Formula, System, Method, Remark, Result
"the aqueous oxidation of the Ge-Ge bond of Ge(OH)2-Ge on an edge of a ten-atom cage cut from germanium and capped with H, as on a (100) face (a cluster model of germanium) by H2O2", "3 further explicit waters, etchant at 1 mol/L, an alternative to the lowest path found, multistep oxidation", ωB97M-V/C-PCM//B3LYP-D4, this method missed its lab check; ωB97M-V's barriers for Ge and SiGe are far above those from measured etch rates, activation free energy at 25 °C (largest rise from the reactants or any earlier minimum) 142.1 kJ/mol
F⁻-induced Hf–O bond scission in the HfO₂ model cluster Hf(OH)₃-OHf(OH)₃ in water, "4 additional explicit H₂O, etchant at 1 mol L⁻¹, path starting with binding of the new group at the metal center", ωB97M-V/C-PCM//B3LYP-D4, "this method missed its lab check; the metal has fewer neighbors than in many solids, so may react far more easily than its film; the metal may hold too few waters; ωB97M-V's barriers on metals are below measured ones; forms with a further bridge, which can be much lower, were left out", activation free energy at 25 °C (largest rise from the reactants or any earlier minimum) 57.2 kJ/mol; log10 of the per-bond transition state theory rate in s⁻¹ at 25 °C in 1 M etchant 2.8
"reaction Si(SiH₃)(OH)₂-SiH₃ + H2O (Si-Si cleavage, aqueous, Si cluster model)", "direct pathway with no adduct intermediate, in pure water, 4 extra water molecules treated explicitly", ωB97M-V/SMD//B3LYP-D4, this method missed its lab check, activation free energy at 25 °C (largest rise from the reactants or any earlier minimum) 88.2 kJ/mol; log10(k_Eyring/s⁻¹) per bond at 25 °C in pure water -2.7
aqueous-phase oxidation of Si(GeH₃)₂(OH)-GeH₃ at its Si-Ge bond by a peracetic acid/HF mixture (SiGe cluster model), "3 more explicit waters, c(etchant) = 1 mol/L, etchant preassembled, oxidation in multiple steps", PBE0-D3(BJ)/SMD//B3LYP-D4, this method missed its lab check; ωB97M-V's barriers for Ge and SiGe are far above those from measured etch rates, activation free energy at 25 °C (largest rise from the reactants or any earlier minimum) 75.4 kJ/mol; per-bond log10 TST rate (rate in s⁻¹) for 1 M preassociated etchant at T = 25 °C -0.4
"attack of aqueous F⁻, accompanied by NH₄⁺, on SiGe (modeled by the SiH₃-GeH₃ cluster) with rupture of the Si–Ge bond", "3 additional explicit water molecules, 1 M preassociated etchant, associative pathway", ωB97M-V/SMD//B3LYP-D4, this method missed its lab check; ωB97M-V's barriers for Ge and SiGe are far above those from measured etch rates, activation free energy at 25 °C (largest rise from the reactants or any earlier minimum) 73.7 kJ/mol; per-bond log10 TST rate (rate in s⁻¹) for 1 M preassociated etchant at T = 25 °C -0.1
neutral Si–N hydrolysis of Si(NH₂)₂(OH)-NHSiH₃ (Si3N4 cluster model) in water, "in water alone, 1 additional explicit solvent water, associative mechanism", ωB97M-V/SMD//B3LYP-D4, this method missed its lab check; ωB97M-V's Si-N barriers are far below those from measured etch rates, activation free energy at 25 °C (largest rise from the reactants or any earlier minimum) 74.0 kJ/mol; log10(k_Eyring/s⁻¹) per bond at 25 °C in pure water -0.2
the aqueous cleavage of the Si-Si bond of Si(SiH3)3-SiH3 (a cluster model of silicon) by HF with H3O⁺, "3 further explicit waters, etchant at 1 mol/L, its parts already together, an alternative to the lowest path found, dissociative path", PBE0-D3(BJ)/SMD//B3LYP-D4, this method missed its lab check, activation free energy at 25 °C (largest rise from the reactants or any earlier minimum) 193.3 kJ/mol
Ge-Ge bond cleavage in Ge(GeH₃)(OH)₂-GeH₃ (a cluster model of germanium) by HF₂⁻ in aqueous solution, "no explicit water beyond the model, etchant concentration 1 mol·L⁻¹, associative mechanism", PBE0-D3(BJ)/SMD//B3LYP-D4, this method missed its lab check; with so few waters the barrier may be far off; ωB97M-V's barriers for Ge and SiGe are far above those from measured etch rates, activation free energy at 25 °C (largest rise from the reactants or any earlier minimum) 103.3 kJ/mol; log10 of the per-bond transition state theory rate in s⁻¹ at 25 °C in 1 M etchant -5.3
"solution-phase oxidation by HO₂⁻ of the Si–Si linkage in SiF₃–SiH₂F (a cluster mimicking silicon, with water as solvent)", "stepwise oxidative pathway, 1 M etchant, 3 added explicit waters", LC-ωPBE-D3(BJ)/SMD//B3LYP-D4, this method missed its lab check, activation free energy at 25 °C (largest rise from the reactants or any earlier minimum) 68.4 kJ/mol; log10 of the per-bond transition state theory rate in s⁻¹ at 25 °C in 1 M etchant 0.8
wet-etch reaction in which aqueous F⁻ breaks the Si-H bond of a SiH(GeH₃)(OH)-H cluster modeling SiGe, "associative alternative to the lowest reaction path identified, at 1 M etchant with 3 more explicit waters", r2SCAN-D4/SMD//B3LYP-D4, "this method missed its lab check; rough, as a constrained structure stands in for a saddle", activation free energy at 25 °C (largest rise from the reactants or any earlier minimum) 66.7 kJ/mol
"cleavage of the Si–Br bond by water, assisted by HF, in the Si(SiH₃)₃–Br cluster model of halogen-etched silicon in aqueous solution", "1 M etchant, 3 more waters treated explicitly, associative channel", ωB97M-V/C-PCM//B3LYP-D4, "this method missed its lab check; another of the molecules may react from a side branch more easily; rough, as its top isn't a saddle", activation free energy at 25 °C (largest rise from the reactants or any earlier minimum) 38.2 kJ/mol; log10 of the per-bond transition state theory rate in s⁻¹ at 25 °C in 1 M etchant 6.1
rupture of the Ge–N bond of GeF₃-NHGe(OH)₃ (a molecular model of the oxidised surface of germanium nitride) by the HF₂⁻ anion in water, "1 M etchant, 3 more waters treated explicitly, associative channel", r2SCAN-D4/SMD//B3LYP-D4, this method missed its lab check, activation free energy at 25 °C (largest rise from the reactants or any earlier minimum) 53.7 kJ/mol; log10 of the per-bond transition state theory rate in s⁻¹ at 25 °C in 1 M etchant 3.4
F⁻-induced Hf–O bond scission in the HfO₂ model cluster HfF₃-OHf(OH)₃ in water, "+3 explicit H₂O, c(etchant) = 1 mol/L, metal first coordinates the entering group, alternative to the most favorable path found", PBE0-D3(BJ)/SMD//B3LYP-D4, "this method missed its lab check; the metal has fewer neighbors than in many solids, so may react far more easily than its film; the metal may hold too few waters; ωB97M-V's barriers on metals are below measured ones; forms with a further bridge, which can be much lower, were left out", activation free energy at 25 °C (largest rise from the reactants or any earlier minimum) 65.8 kJ/mol
the aqueous cleavage of the Ge-Si bond of Ge(SiH3)(OH)2-SiH3 (a cluster model of SiGe) by water, "6 further explicit waters, in pure water, an alternative to the lowest path found, associative path", PBE0-D3(BJ)/SMD//B3LYP-D4, this method missed its lab check; the vibrations don't confirm a saddle; ωB97M-V's barriers for Ge and SiGe are far above those from measured etch rates, activation free energy at 25 °C (largest rise from the reactants or any earlier minimum) 141.9 kJ/mol
"Si nitride Si-N bond cleavage by HF₂⁻ (SiF₃-NHSiH₃ cluster, aqueous phase)", "associative alternative to the lowest reaction path identified, at 1 M etchant with 6 more explicit waters", PBE0-D3(BJ)/SMD//B3LYP-D4, this method missed its lab check; the vibrations don't confirm a saddle; ωB97M-V's Si-N barriers are far below those from measured etch rates, activation free energy at 25 °C (largest rise from the reactants or any earlier minimum) 32.7 kJ/mol
aqueous cleavage of the Si-B bond of SiH2(OH)-BH3⁻ (a cluster model of boron-doped silicon) by HF2⁻ with NH4⁺, "reactants plus 3 explicit H2O, preformed etchant complex conc. 1 M, direct non-adduct route", ωB97M-V/C-PCM//B3LYP-D4, this method missed its lab check, activation free energy at 25 °C (largest rise from the reactants or any earlier minimum) 93.5 kJ/mol; per-bond log10 TST rate (rate in s⁻¹) for 1 M preassociated etchant at T = 25 °C -3.6
Si–Ge bond oxidation by peracetic acid in water (Si(OH)₃–Ge(GeH₃)₃ cluster model of SiGe), "stepwise oxidative pathway, 1 M etchant, 3 added explicit waters", ωB97M-V/C-PCM//B3LYP-D4, this method missed its lab check; ωB97M-V's barriers for Ge and SiGe are far above those from measured etch rates, activation free energy at 25 °C (largest rise from the reactants or any earlier minimum) 93.0 kJ/mol; log10 of the per-bond transition state theory rate in s⁻¹ at 25 °C in 1 M etchant -3.5
aqueous-phase Si–O bond scission by H₃PO₄ + H₃O⁺ in the SiO₂ model cluster Si(OSiH₃)(OH)₂-OSiH₃, "3 additional explicit water molecules, 1 M preassociated etchant, associative pathway", r2SCAN-D4/SMD//B3LYP-D4, this method missed its lab check, activation free energy at 25 °C (largest rise from the reactants or any earlier minimum) 73.9 kJ/mol; per-bond log10 TST rate (rate in s⁻¹) for 1 M preassociated etchant at T = 25 °C -0.2
cleavage of the Si–N bond of the silicon nitride cluster model SiF₃-NHSiH₃ by H₃PO₄ in aqueous solution, "associative alternative to the lowest reaction path identified, at 1 M etchant with 6 more explicit waters", ωB97M-V/C-PCM//B3LYP-D4, "this method missed its lab check; rough, as a constrained structure stands in for a saddle; ωB97M-V's Si-N barriers are far below those from measured etch rates", activation free energy at 25 °C (largest rise from the reactants or any earlier minimum) 52.5 kJ/mol
Si-C bond oxidation of SiF₃-CH₂SiH₃ (cluster model for SiC or SiCO) by aqueous H₂O₂/F⁻, "3 more explicit waters, c(etchant) = 1 mol/L, etchant preassembled, oxidation in multiple steps", r2SCAN-D4/SMD//B3LYP-D4, this method missed its lab check, activation free energy at 25 °C (largest rise from the reactants or any earlier minimum) 67.1 kJ/mol; per-bond log10 TST rate (rate in s⁻¹) for 1 M preassociated etchant at T = 25 °C 1.0
"the aqueous cleavage of the Si-C bond of SiF3-CH2OH (a cluster model of a low-k film, as made or after a plasma) by F⁻", "3 further explicit waters, etchant at 1 mol/L, associative path", LC-ωPBE-D3(BJ)/SMD//B3LYP-D4, this method missed its lab check, activation free energy at 25 °C (largest rise from the reactants or any earlier minimum) 123.6 kJ/mol; log10 of the per-bond transition state theory rate in s⁻¹ at 25 °C in 1 M etchant -8.9
NH₃-promoted aqueous hydrolysis of the Si-Si bond of Si(SiH₃)₂F-SiH₃ (Si cluster model), "associative alternative to the lowest reaction path identified, at 1 M etchant with 3 more explicit waters", PBE0-D3(BJ)/SMD//B3LYP-D4, this method missed its lab check, activation free energy at 25 °C (largest rise from the reactants or any earlier minimum) 59.4 kJ/mol
hydrolytic cleavage of the Si–N bond of SiF₂-NH in the cyclic silicon nitride cluster SiF₂NH(SiH₂NH) by aqueous acid (H₃O⁺), "direct mechanism with no adduct intermediate, 3 additional explicit waters, etchant concentration 1 mol/L", LC-ωPBE-D3(BJ)/SMD//B3LYP-D4, "this method missed its lab check; rough, as its top isn't a saddle; ωB97M-V's Si-N barriers are far below those from measured etch rates", activation free energy at 25 °C (largest rise from the reactants or any earlier minimum) 43.5 kJ/mol; log10 of the per-bond transition state theory rate in s⁻¹ at 25 °C in 1 M etchant 5.2
the aqueous cleavage of the Si-Si bond of SiH(OSiH3)(SiH3)-SiH3 (a cluster model of silicon's native oxide) by F⁻ with NH4⁺, "3 further explicit waters, etchant at 1 mol/L, its parts already together, associative path", ωB97M-V/C-PCM//B3LYP-D4, this method missed its lab check, activation free energy at 25 °C (largest rise from the reactants or any earlier minimum) 77.0 kJ/mol; per-bond log10 TST rate (rate in s⁻¹) for 1 M preassociated etchant at T = 25 °C -0.7